DFT results

At the DFT-PBEsol level, Li4MgZnSiGeO8 in Pm (at 1.5 GPa) shows a longest Ge bond length in the first coordination shell of 1.772 Å and a volume change of -1.596 %.